Task: estimate the LDA result for AmNTe (space group P4/nmm).
Answer: magnetic moment per atom 1.50 μ_B/atom

When unstrained Ni3Al (Pm-3m) is measured, the saturation moment per atom is 0.0563 μB (magnetization measurement).
Task: estimate the AM05 result for gamma′-Ni₃Al (space group Pm3̄m) (+2% equibiaxial strain in (001), other strain components zero).
Answer: magnetic moment per atom 0.18 μ_B/atom

Q: What does LDA give for TiNb₂Pb (space group P4₂/mmc)?
A: The magnetic moment per atom is 0.00 μ_B/atom.

Task: estimate the PBEsol+SOC result for TaFeTe₂ (space group P3m1) (parallel (FM) spin order).
Answer: magnetic moment per atom 0.21 μ_B/atom

Q: What does HSE06 give for PbMn₂Cl₆ (space group P3̄1m) (uniaxial strain ∥ [0001]: -1%)?
A: The magnetic moment per atom is 1.11 μ_B/atom.

Task: estimate the WC result for Hf₃VFe₄ (space group P4/mmm).
Answer: magnetic moment per atom 0.12 μ_B/atom

Q: What does WC give for EuRh2 (space group Fd-3m)?
A: The magnetic moment per atom is 2.11 μ_B/atom.

Task: estimate the HSE06 result for a nanosheet of NpI₃.
Answer: magnetic moment per atom 1.00 μ_B/atom